[hybrid DFT (HSE06)] Cs2ZrF6 (caesium hexafluorozirconate) [P-3m1]: computed band gap = 9.34 eV